crystal	case	method	remark	energy change from the stoichiometric interface (relative to O2 and H2 at 0 K, uncorrected) [eV per OH added]
a shorted capacitor of polar (Pca21) Hf0.5Zr0.5O2 (001) between Mo(110) electrodes	8 cation planes thick, ordered alloy, bcc Mo strained to fit the film, abrupt single-domain model, polarization counted from cubic fluorite, with 1/2 O added and 1/2 H added for each outermost cation at its top interface, polarized away from the top interface	RPBE on r2SCAN+rVV10 geometries	not checked against measurements; includes any change in the interface's reconstruction	-3.65
ferroelectric Pca2_1 Hf0.5Zr0.5O2(001) film sandwiched between W(110) electrodes under short-circuit conditions	8 cation planes thick, ordered alloy, bcc W strained to fit the film, abrupt single-domain model, polarization counted from cubic fluorite, with 1/2 O added and 1/2 H added for each outermost cation at its top interface, polarized away from the top interface	r2SCAN+rVV10	not checked against measurements; includes any change in the interface's reconstruction	-4.65